Simulation summary

According to harmonic transition-state theory on RPBE//rev-vdW-DF2, the reaction TaI2* + H* → TaI* + HI* on N-terminated ε-TaN(10-11) (remark: no saddle, and the path may rise further) has a log10 of the forward reaction rate per site in s⁻¹ at unit coverages and 200 °C of -13.2, a log10 of the forward reaction rate per site in s⁻¹ at unit coverages and 300 °C of -8.5, a log10 of the forward reaction rate per site in s⁻¹ at unit coverages and 400 °C of -5.2 and a log10 kb (s⁻¹ per site, unit coverages) at 300 °C of 7.9.
At the DFT-PBEsol level, randomly located nitrogen interstitial defects (N_i) in CoSi [P213] (concentration of 6.2 per 100 host sites) shows a r.m.s. atomic displacement √⟨u²⟩ relative to the lattice sites of 0.18 Å, a largest principal strain against the perfect crystal at equal volume (in any cell, uncertain by up to 2 points) of 1.1 %, an average CN (interstitial–Si) of 2.1 and an average CN (interstitial–Co) of 2.5.